DFT results

Q: What does rev-vdW-DF2//r2SCAN+rVV10 give for the reaction [C6H6N]* + Ir(MeCp)(chd) → MeCp* + [C6H6N]Ir(chd) (Ir(MeCp)(chd) = (1,3-cyclohexadiene)(methylcyclopentadienyl)iridium) at a full inhibitor layer of aniline (bound by aniline → C6H6N* + ½ H2; 5.4 per nm²), less one molecule per cell, on clean (111) surface of copper (1.48 nm² cell) (remark: not checked against measurements)?
A: The reaction energy with the products still adsorbed, referenced to the separated reactants is 1.13 eV and the reaction energy between isolated reactants and isolated products is 2.31 eV.

Q: What does transition-state theory on rev-vdW-DF2//r2SCAN+rVV10 give for the reaction [C4H9S]* + Y(MeCp)3 → MeCp* + [C4H9S]Y(MeCp)2 (Y(MeCp)3 = tris(methylcyclopentadienyl)yttrium) at a full inhibitor layer of butanethiol (bound by BuSH + OH* → C4H9S* + H2O; 3.3 per nm²) on a-HfO₂ with an OH site density of 6.7 sites/nm² (1.19 nm² cell, gas at 10 Pa) (remark: not checked against measurements; crowded by its periodic images; from a constrained structure, not a true saddle; one patch of a glass that a learned potential made; with estimated vibrations)?
A: The activation energy of the reaction from the adsorbed state, from the local Arrhenius slope at 250 °C is 1.35 eV and the log k (base 10, k in s⁻¹) for the surface reaction from the adsorbed state at 250 °C is -1.9.

Q: What does r2SCAN+rVV10 give for the reaction O-H* + Hf(MeCp)2Me2 → O-Hf(MeCp)Me2* + MeCpH (Hf(MeCp)2Me2 = dimethylbis(methylcyclopentadienyl)hafnium) on amorphous MoO3 with 4.1 OH per nm² (a model of molybdenum's native oxide) (1.46 nm² cell) (remark: not checked against measurements; one patch of a glass that a learned potential made)?
A: The reaction energy between isolated reactants and isolated products is -0.78 eV.

Q: What does HSE06-D3(BJ)//r2SCAN+rVV10 give for H2 adsorbed on methylated amorphous SiO2 (a model of SiOCH), with 2.8 Si-CH3 and 1.4 OH per nm², carrying the product of O-H* + Mo(C6H6)2 → O-Mo(C6H6)(C6H6·H)* (1.45 nm² cell) (remark: not checked against measurements; one patch of a glass that a learned potential made; the slab may have a lower form)?
A: The adsorption energy for molecular (undissociated) adsorption, negative if favourable is -0.08 eV.

Q: What does transition-state theory on r2SCAN+rVV10 give for the reaction MoO2Cl2 → MoO2Cl2* (between the inhibitors) at a full inhibitor layer of p-toluidine (bound by toluidine → C7H8N* + ½ H2; 5.6 per nm²), less one molecule per cell, on bare TiN(100) (1.78 nm² cell, gas at 10 Pa) (remark: not checked against measurements; from a constrained structure, not a true saddle; the top may be a constrained point on the way into the layer; with estimated vibrations)?
A: The log10 of the site-normalized net reaction rate in s⁻¹ at 250 °C, with competing channels neglected is -10.7, the log10 of the site-normalized net reaction rate in s⁻¹ at 400 °C, with competing channels neglected is -8.7 and the log10 of the site-normalized net reaction rate in s⁻¹ at 550 °C, with competing channels neglected is -7.4.

Q: What does optB88-vdW//r2SCAN+rVV10 give for the reaction [C6H5N]H* + Hf(OiPr)4 → [C6H5N]Hf(OiPr)3* + iPrOH (Hf(OiPr)4 = tetraisopropoxohafnium) at a full inhibitor layer of aniline (bound by aniline → C6H6N* + ½ H2; 2.7 per nm²) on bare W(110) (1.48 nm² cell) (remark: not checked against measurements)?
A: The reaction energy with the products still adsorbed, referenced to the separated reactants is -1.19 eV.

Q: What does r2SCAN+rVV10 give for the reaction HfCp2Me2 → C12H15Hf* + H* (by C-H scission; HfCp2Me2 = bis(cyclopentadienyl)dimethylhafnium) at a full inhibitor layer of trimethoxy(propyl)silane (bound by Si(nPr)(OMe)3 → SiC6H15O3* + ½ H2; 1.9 per nm²), less one molecule per cell, on clean (0001) surface of ruthenium (1.57 nm² cell) (remark: not checked against measurements)?
A: The ETS − E(separated reactants) is -1.17 eV, the reaction barrier from the adsorbed state is 0.44 eV, the transition-state energy difference between the inhibited and uninhibited surfaces (inhibited − uninhibited, each at its best site) is 0.22 eV and the reaction energy with the products still adsorbed, referenced to the separated reactants is -2.04 eV.

Task: estimate the transition-state theory on rev-vdW-DF2//r2SCAN+rVV10 result for the reaction Ru(EtCp)* + H2 → RuH(EtCp)* + H* (with that H on an atom that held the fragment) on a-Al₂O₃ (7.2 OH/nm²) bearing O-Ru(EtCp)* formed by O-H* + Ru(EtCp)(dmpd) → O-Ru(EtCp)* + Hdmpd (1.11 nm² cell, gas at 10 Pa) (remark: not checked against measurements; a bond of the adsorbed molecule is much longer than in the gas; one patch of a glass that a learned potential made; the slab has a lower form).
Answer: activation energy of the reaction from the adsorbed state, from the local Arrhenius slope at 250 °C 0.73 eV, log k (base 10, k in s⁻¹) for the surface reaction from the adsorbed state at 250 °C 6.0 and log10(r_fwd / s⁻¹) per site at 250 °C, reverse reaction neglected -3.9

Q: What does r2SCAN+rVV10 give for the reaction O-[C6H11]* + Hf(NMe2)4 → O-Hf(NMe2)3* + [C6H11]NMe2 (Hf(NMe2)4 = tetrakis(dimethylamido)hafnium) at a full inhibitor layer of 3-hexyne (bound by hexyne + H* → C6H11*; 2.7 per nm²), less one molecule per cell, on amorphous WO₃ with 4.1 OH/nm² (model of the native oxide on W) (1.46 nm² cell) (remark: not checked against measurements; its electronic state is in doubt; one patch of a glass that a learned potential made)?
A: The reaction energy with the products still adsorbed, referenced to the separated reactants is -2.16 eV.

Q: What does transition-state theory on optB88-vdW//r2SCAN+rVV10 give for H2 adsorbed on hydroxylated monoclinic ZrO2(-111), with 4.5 bridging OH per nm², carrying the product of O-H* + Ru(cymene)(chd) → O-Ru(cymene)(chd·H)* (1.33 nm² cell, gas at 10 Pa) (remark: not checked against measurements)?
A: The log10 θ_mol,eq (fractional, non-reactive) at 250 °C is -8.8.

Task: estimate the r2SCAN+rVV10 result for the reaction N-H* + Ru(EtCp)2 → N-Ru(EtCp)* + EtCpH (Ru(EtCp)2 = bis(ethylcyclopentadienyl)ruthenium) at a full inhibitor layer of 1,2-ethanedithiol (bound by ethanedithiol + NH2* → C2H5S2* + NH3; 3.4 per nm²) on amorphous Si₃N₄ with surface densities of 4.3 NH₂ and 4.3 NH per nm² (1.16 nm² cell) (remark: not checked against measurements; its edge-sharing tetrahedra may be unusually reactive; one patch of a glass that a learned potential made; the reference layer relaxed to a lower form; the slab has a lower form).
Answer: reaction energy with the products still adsorbed, referenced to the separated reactants 2.07 eV

Task: estimate the optB88-vdW//r2SCAN+rVV10 result for the reaction Si-H* + PH2(tBu) → Si-PH(tBu)* + H2 (PH2(tBu) = (tert-butyl)phosphine) on H/Si₀.₅Ge₀.₅(100)-(2×1) (two H per dimer, one on each atom) (1.22 nm² cell) (remark: not checked against measurements; one random arrangement of the alloy).
Answer: reaction energy between isolated reactants and isolated products -0.50 eV